Simulation summary

## CdLi₂MgP₂ (space group #115)
PBEsol results
density ρ: 3.260 g cm⁻³
average nearest-neighbor distance: 2.593 Å
length of lattice vector a: 4.249 Å
unit cell dimension c: 5.995 Å
avg. NN distance at the P site (8 neighbors): 2.600 Å